DFT results

orthorhombic Y$_{4}$SiPTeSe (space group Imma), ordering with C2/m symmetry, 100% of pairs unlike
functional: r²SCAN
enthalpy of formation: -1.61 eV atom⁻¹

monoclinic Sc$_{2}$Bi$_{4}$O$_{9}$ (space group C2/m)
functional: MACE-MPA-0 (machine-learned potential)
enthalpy of formation: -2.03 eV atom⁻¹

tetragonal WCu$_{8}$ (space group I4/mmm)
functional: HSE
enthalpy of formation: 0.25 eV atom⁻¹

TiCoGe (space group Pnma)
functional: N12
remark: doubtful: it includes the strain energy of another functional's geometry
enthalpy of formation: -0.79 eV atom⁻¹

URuGa5 (space group P4/mmm)
functional: r²SCAN
remark: not the ground state; doubtful
enthalpy of formation: -0.42 eV atom⁻¹

Ba2PdAu3Ga4 (space group P-4m2)
functional: r2SCAN+SOC
enthalpy of formation: -0.67 eV atom⁻¹

cubic lead zirconate (space group Pm-3m)
functional: HSE
remark: doubtful: it includes the strain energy of another functional's geometry
enthalpy of formation: -2.54 eV atom⁻¹

Sn3Se2Te (space group P-3m1), started as P-3m1
functional: SCAN
remark: doubtful: it includes the strain energy of another functional's geometry
enthalpy of formation: -0.31 eV atom⁻¹

trigonal In$_{3}$Al$_{3}$Sb$_{2}$As$_{4}$ (space group P3m1)
functional: HSE
remark: doubtful: it includes the strain energy of another functional's geometry
enthalpy of formation: -0.38 eV atom⁻¹

cubic LaIr$_{3}$B (space group Pm-3m)
functional: r²SCAN
remark: doubtful: it includes the strain energy of another functional's geometry
enthalpy of formation: -0.54 eV atom⁻¹

hexagonal ordered InTe$_{0.5}$Se$_{0.5}$ (space group P6$_{3}$mc)
functional: vdW-DF2
enthalpy of formation: -0.44 eV atom⁻¹

cubic Sc$_{3}$BiN (space group Pm-3m)
functional: r²SCAN
enthalpy of formation: -1.13 eV atom⁻¹

Ca2CdH6 (space group I4/mmm)
functional: HSE
remark: doubtful: it includes the strain energy of another functional's geometry
enthalpy of formation: -0.25 eV atom⁻¹

tetragonal MoGa (space group I4$_{1}$/amd)
functional: r2SCAN-L
enthalpy of formation: 0.14 eV atom⁻¹

orthorhombic Ta$_{3}$Nb$_{3}$W$_{4}$Mo$_{4}$ (space group Amm2), ordering with Amm2 symmetry, 67% of pairs unlike
functional: HSE
remark: doubtful: it includes the strain energy of another functional's geometry
enthalpy of formation: -0.06 eV atom⁻¹

rhombohedral Sn$_{2}$HfPbO$_{6}$ (space group R3)
functional: r2SCAN+rVV10
enthalpy of formation: -1.97 eV atom⁻¹